Computed values

| Formula | Space group | System | measured | Theory | Remark | Result |
|---|---|---|---|---|---|---|
| Mo2WNbS8 | P3m1, No. 156 | neutral vacancy on the Mo sublattice (site 1 of 2), 36-atom simulation cell | - | rev-vdW-DF2 | - | density of states within about 0.4 eV of the Fermi level 0.412 states/eV per atom |
| Mg2SnSiN4 | I-4 | (100) surface, 11.8 Å film | - | HSE06@PBE | - | electron affinity 5.3 eV |
| ordered In0.5Al0.5Sb | P3m1, No. 156 | (11-20) face, 4.5-Å-thick slab | - | SCAN | - | ionization potential 5.4 eV |
| Hf2Ti3CN4 | R-3m | neutral Ti vacancy (site 2 of 2), 40-atom cell, from the pure elements | - | r2SCAN | - | formation energy 3.5 eV |
| ZrHfCN | P4/mmm, No. 123 | neutral vacancy on the Zr sublattice, 32-atom supercell, referenced to the pure elements | - | PET-OMat-S (machine-learned potential) | - | formation energy 5.6 eV |
| Ga3InSeS3 | P3m1, No. 156 | - | - | PBE0+D3(BJ) | - | computed widest gap near the Fermi level 2.725 eV; computed gap between filled and empty levels 2.725 eV |
| L12 TiZn3 | Pm-3m | (111) surface, 11.1 Å film | - | PBE | - | density of states within about 0.2 eV of the Fermi level 0.803 states/eV per atom |
| ZrHfO4 | P-4m2 | neutral Zr-on-Hf antisite, 48-atom cell | - | PBEsol | - | mean outward shift of the defect site's first shell of neighbours 0.017 Å; largest shift of a host atom 0.018 Å |
| AlGa2ScN4 | Cm, No. 8 | - | - | PBE | - | formation energy -0.7 eV/atom |
| MnCd2S3 | P3m1, No. 156 | - | - | r2SCAN | not the ground state | largest spin moment on one atom 4.270 μB |
| Ag | R-3m, No. 166 | (0001) face, 14.6-Å-thick slab | Ag (Fm-3m): work function = 4.64 eV | PBE | - | work function 4.4 eV |
| ZrSiC2 | P6_3mc, No. 186 | (11-20) face, 4.9-Å-thick slab | - | PBEsol | doubtful: the cells may differ in a second way, such as a distortion that only some of them made, so their differences needn't come from the stated change | computed band gap 0.0 eV |